Computed values

compound & symmetry & method & result \\
\hline
Y3Rh7Zn2 & R-3m, rhombohedral & r²SCAN & hyperbolic spectral bandwidth Δ(ħω) 0.00 eV; average interband ε₂ between 800 and 2500 nm 63 \\
YIrZn4 & F-43m, cubic & r²SCAN & shear modulus 67.4 GPa; Young's modulus E 173 GPa; Poisson ratio 0.28; calculated density 9.84 g/cc; K 133 GPa; elastic anisotropy index Aᵁ 0.01 \\
CoCrV4O12 & P1 & r2SCAN+U & me* 8.10 m_0 \\
Sr5La5CuNi4O20 & P1, triclinic & r2SCAN+U & Sr-4d N(EF) per eV per Sr atom 0.001; La-5d N(EF) per eV per La atom 0.002; La-4f N(EF) per eV per La atom 0.001; Cu-3d N(EF) per eV per Cu atom 0.033; Ni-3d N(EF) per eV per Ni atom 0.033; O-2p N(EF) per eV per O atom 0.017 \\
In2SiF6 & P6_3mc, hexagonal & r²SCAN & volume per atom 15.9 A^3/atom \\
Cr2FeC & Pnma, orthorhombic & r²SCAN & d ln M/d ln V 2.27; K 146 GPa \\
LaBi2O4F & P4/mmm & r2SCAN + spin-orbit coupling & valence-band spin splitting Δv 0.00 meV; linear-in-k valence-band spin-splitting parameter 0.00 eV Å; spin splitting ΔCB 0.00 meV; k-linear conduction-band spin-splitting coefficient 0.00 eV Å \\
verneite (Na2Ca3Al2F14) & - & r²SCAN & shortest Al–F bond length 1.79 angstrom; shortest Na–F bond length 2.19 angstrom; shortest Ca–F bond length 2.31 angstrom \\
NpBr6Cl & C2/m, monoclinic & r2SCAN+rVV10 & shortest Br–Br bond length 2.32 angstrom; shortest Np–Br bond length 2.62 angstrom; shortest Np–Cl bond length 2.66 angstrom \\
Sc8P3OS3 & R-3m, rhombohedral & r²SCAN & sulfur electric field gradient (Vzz) 1.53 ×10²¹ V/m²; EFG asymmetry (S) 0.00; S quadrupolar coupling magnitude 2.56 MHz; frequency of the uppermost S NQR line 1.28 MHz \\
K2Ca3Si3O10 & C2/c, monoclinic & r²SCAN & average volume of potassium atoms by Bader partitioning 17.1 Å3; average volume of calcium atoms by Bader partitioning 12.0 Å3; average volume of silicon atoms by Bader partitioning 2.8 Å3; average volume of oxygen atoms by Bader partitioning 15.9 Å3 \\
Sr3Zn2Si3 & Cmcm, orthorhombic & r²SCAN & reflectance at 450 nm 44 %; reflectance at 550 nm 44 %; reflectance at 633 nm 42 %; reflectance at 650 nm 42 % \\
Y4SbAs2 & Cmcm, orthorhombic & r2SCAN+rVV10 & Y-4d N(EF) per eV per Y atom 0.83; Sb-5s N(EF) per eV per Sb atom 0.006; Sb-5p N(EF) per eV per Sb atom 0.067; As-4s N(EF) per eV per As atom 0.004; As-4p N(EF) per eV per As atom 0.063 \\
BaInGa2Sn & Imm2, orthorhombic & r²SCAN & real part of the relative permittivity at 633 nm 1.5; absorptive part ε2 of the complex permittivity for 633 nm light 28 \\
NaAgMn2Cl6 & R3, rhombohedral & r2SCAN+U & shortest Mn–Cl bond length 2.51 angstrom; shortest Ag–Cl bond length 2.64 angstrom; shortest Na–Cl bond length 2.71 angstrom \\
Sc2Rh5AlB2 & P4/mbm, tetragonal & r²SCAN & electron occupation of the 2p subshell per boron atom 2.4; occupied B 2p band centre relative to EF -4.52 eV \\
NaTl3F6 & Fm-3m, cubic & r²SCAN & energy offset between the first and second valence bands 0.00 eV \\
InTa5S8 & C2/m, monoclinic & r²SCAN & real part of the relative permittivity at 633 nm 7.0; absorptive part ε2 of the complex permittivity for 633 nm light 12 \\
Ti2TaPd9 & P4/mmm & r²SCAN & titanium electric field gradient (Vzz) -0.77 ×10²¹ V/m²; EFG asymmetry (Ti) 0.00; Ti quadrupolar coupling magnitude 4.61 MHz; frequency of the uppermost Ti NQR line 0.987 MHz; tantalum electric field gradient (Vzz) -0.52 ×10²¹ V/m²; EFG asymmetry (Ta) 0.00 \\
BiTiSbO6 & P312, trigonal & r²SCAN & electron effective mass in the ab plane 0.79 m_0; electron effective mass along c 3.9 m_0 \\
NiTi3S6 & R-3, rhombohedral & r²SCAN & TC 189 K; magnetic ordering temperature in the mean-field approximation 243 K; θCW -171 K; bandwidth of spin-wave excitations 259 meV \\
Ta2FeNi & Amm2 & r²SCAN & imaginary part of the dielectric constant due to interband transitions at 3 eV 25; imaginary part of the dielectric constant due to interband transitions at 5 eV 16 \\
TaZn & P4/mmm & r²SCAN & real part of the relative permittivity at 633 nm 4.9; absorptive part ε2 of the complex permittivity for 633 nm light 21 \\
La3Rh4In2 & C2/m & r²SCAN & volume per atom 22.8 A^3/atom \\